[MACE-MPA-0 (machine-learned potential)] Ge2COS [Cc]: formation energy from the elements = -0.21 eV/atom
[PET-OMAD-S (machine-learned potential)] SrCu2Sb2 [P4/nmm, tetragonal]: formation energy from the elements = -0.45 eV/atom
[PBE] Al3InN2As2 [P3m1]: formation energy from the elements = -0.35 eV/atom
[PBEsol] WTiN2 [P-3m1, trigonal] (remark: doubtful: it includes the strain energy of another functional's geometry): formation energy from the elements = -1.12 eV/atom
[MACE-MPA-0+D3(BJ) (machine-learned potential)] ZrSnS2Se2 [Pm, monoclinic]: formation energy from the elements = -0.95 eV/atom
[LDA] β-Y2Si2O7 (remark: doubtful: it includes the strain energy of another functional's geometry): formation energy from the elements = -3.61 eV/atom
[PET-MAD-S 1.6+D3(BJ) (machine-learned potential)] Bi5SbTe9 [Cm, monoclinic]: formation energy from the elements = -0.27 eV/atom
[PBE] Ta6NbSbN8O8 [P1, triclinic]: formation energy from the elements = -1.68 eV/atom
[PBE] Ti2FeCo [P4/mmm]: formation energy from the elements = -0.41 eV/atom
[r²SCAN+D3(BJ)] In6Ga2Te3Se5 [Pm, monoclinic]: formation energy from the elements = -0.54 eV/atom
[PBEsol] TiSiO4 [I41md, tetragonal]: formation energy from the elements = -2.91 eV/atom
[rVV10] NbMo3Se8 [Pmm2, orthorhombic]: formation energy from the elements = -0.64 eV/atom
[vdW-DF-cx] GeSiO4 [P21/c, monoclinic] (remark: doubtful: it includes the strain energy of another functional's geometry): formation energy from the elements = -2.18 eV/atom
[r²SCAN+D3(BJ)-ATM] HfGeSi4N8 [Pm, monoclinic] (remark: doubtful: it includes the strain energy of another functional's geometry): formation energy from the elements = -1.09 eV/atom
[PET-OMat-S (machine-learned potential)] AlGa5As4Sb2 [P1, triclinic]: formation energy from the elements = -0.27 eV/atom
[r2SCAN] Al2AsN [Cm, monoclinic]: formation energy from the elements = -0.74 eV/atom
[PBE+D3] Mg2CdSnZn4O8 [P1, triclinic]: formation energy from the elements = -1.67 eV/atom
[LDA] MoS2, 2D sheet (remark: doubtful: it includes the strain energy of another functional's geometry): formation energy from the elements = -1.05 eV/atom
[PET-OMat-S+D3(BJ) (machine-learned potential)] MoSeTe [Pnma, orthorhombic], 2D sheet, number of layers: 1: formation energy from the elements = -0.36 eV/atom
[PET-OMat-S (machine-learned potential)] Sn3GeSi2N8 [Pm, monoclinic]: formation energy from the elements = -0.17 eV/atom
[MACE-MPA-0+D3(BJ) (machine-learned potential)] 2H-CuInO2: formation energy from the elements = -1.27 eV/atom
[PBE] Ti3Nb3Al2C4 [P-3m1, trigonal] (remark: doubtful: it includes the strain energy of another functional's geometry): formation energy from the elements = -0.75 eV/atom
[PBEsol] Na2Sn5Bi [I4/mmm, tetragonal]: formation energy from the elements = -0.15 eV/atom
[PBE] Pb5S2Se2Te [R-3m, rhombohedral] (remark: doubtful: it includes the strain energy of another functional's geometry): formation energy from the elements = -0.51 eV/atom
[PBEsol] Sr2CdSi2O7 [P-421m, tetragonal]: formation energy from the elements = -2.76 eV/atom
[vdW-DF2] Ba4Pt2LiAuAs4 [Imm2, orthorhombic] (remark: doubtful: it includes the strain energy of another functional's geometry): formation energy from the elements = -0.98 eV/atom
[r2SCAN] In3AlAsP2Sb [Ima2]: formation energy from the elements = -0.36 eV/atom
[MS2] HfSi [P63/mmc, hexagonal] (remark: doubtful: it includes the strain energy of another functional's geometry): formation energy from the elements = -0.34 eV/atom; vs measured: HfSi (Pnma): formation enthalpy -34 kcal/mol (298 K, listed as formation energy)
[PBE] In5Al3P7As [Cm, monoclinic] (remark: doubtful: it includes the strain energy of another functional's geometry): formation energy from the elements = -0.35 eV/atom
[PBE] LaScSi [I4/mmm, tetragonal]: formation energy from the elements = -0.62 eV/atom
[PBE] La2Y2ScAl3O12 [P-4, tetragonal] (remark: doubtful: it includes the strain energy of another functional's geometry): formation energy from the elements = -3.27 eV/atom
[SevenNet-l3i5 (machine-learned potential)] baddeleyite-type NbNO [P21/c, monoclinic]: formation energy from the elements = -1.65 eV/atom